Calculated properties

Task: estimate the DFT (r2SCAN) result for V and Zn on each other's sites in tetragonal V2Ru3Zn [P4/mmm] (charge: 0).
Answer: energy to exchange two nearby atoms 0.21 eV